| Compound | Symmetry | Functional | Result | experiment |
|---|---|---|---|---|
| C18H12Br5Fe2N6S6 | R3 | DFT-HSE06 | calculated band gap 2.4 eV | - |
| ZnNi4Sb | C2/m | DFT-r2SCAN | unscreened plasma energy of free electrons 5.17 eV; least unscreened plasma energy over polarisations 4.50 eV; lowest plasmon 16.84 eV; plasmonic quality −ε1/ε2 at 633 nm 0.46; sunlight absorbed by an opaque piece 39 %; daylight through a 10 nm film 38 % | - |
| Au6SiBi2 | Fm-3m | DFT-r2SCAN | nearest neighbours (Au–Si) 2.46 Å; nearest neighbours (Au–Bi) 3.20 Å | - |
| C5H6CdCl3N3O2 | C2/c | DFT-HSE06 | calculated band gap 3.4 eV | - |
| InAuTiHf | P4mm | DFT-r2SCAN | nearest neighbours (Ti–Au) 2.84 Å; nearest neighbours (Hf–Au) 2.95 Å; nearest neighbours (Ti–In) 3.03 Å | - |
| AlCo2B2 | P4/mbm | DFT-r2SCAN | mean Bader basin volume (Co) 10.9 Å³; mean Bader basin volume (Al) 4.3 Å³; mean Bader basin volume (B) 8.5 Å³ | - |
| Zn4AuY5 | P4/mmm | DFT-r2SCAN | calculated band gap 0.0 eV | - |
| Rh3In3Ga | R-3m | DFT-r2SCAN | absorption of a small sphere in water (400 to 700 nm) 26 μm²/μm³; absorption of a small sphere in water (700 to 1350 nm) 6.3 μm²/μm³ | - |
| Sn2Ga4Sr | C2/c | DFT-r2SCAN | electrons per atom (filled shells, Ga 4s) 1.2; band centre from the Fermi level (filled shells, Ga 4s) -6.34 eV; electrons per atom (filled shells, Ga 4p) 2.2; band centre from the Fermi level (filled shells, Ga 4p) -3.39 eV; electrons per atom (filled shells, Sn 5s) 1.4; band centre from the Fermi level (filled shells, Sn 5s) -7.10 eV | - |
| WFeCa2O6 | P1 | r²SCAN+U | hole mass (at 7° from [110]) 3.5 m_e; hole mass (at 14° from the normal to the ab plane) 20 m_e | - |
| Co2Fr3Cl8 | R-3m | r²SCAN+U+rVV10 | states at the Fermi level per eV per atom of its element (Co 3d) 2.54; states at the Fermi level per eV per atom of its element (Cl 3p) 0.43 | - |
| ThCr2Si2-type Co2TlSe2 | - | DFT-r2SCAN | bulk over shear modulus 2.01; longitudinal sound speed 3.14 km/s; transverse sound speed 1.72 km/s; mean sound speed 1.92 km/s; Debye temperature 207 K; minimum lattice thermal conductivity 0.48 W/(m K) | - |
| Rh2YbGdB2N2 | P4mm | DFT-r2SCAN | states at Fermi level with spin-orbit coupling 0.81 per eV per atom | - |
| NiCa2Ge3 | Fmmm | DFT-r2SCAN | unscreened plasma energy of free electrons 3.42 eV; least unscreened plasma energy over polarisations 2.36 eV; lowest plasmon 14.23 eV; sunlight absorbed by an opaque piece 55 %; daylight through a 10 nm film 33 %; width of hyperbolic range 0.00 eV | - |
| Sc2HfGe2 | P4/mbm | DFT-r2SCAN | electrons per atom (filled shells, Sc 3d) 1.9; band centre from the Fermi level (filled shells, Sc 3d) -1.59 eV; electrons per atom (filled shells, Hf 5d) 3.0; band centre from the Fermi level (filled shells, Hf 5d) -1.53 eV; electrons per atom (filled shells, Ge 4s) 1.4; band centre from the Fermi level (filled shells, Ge 4s) -8.67 eV | - |
| VO5P | C2/c | DFT-r2SCAN | formation energy -2.4 eV per atom | VO5P (phase not stated): formation enthalpy -1658.5 kJ/mol (298 K) |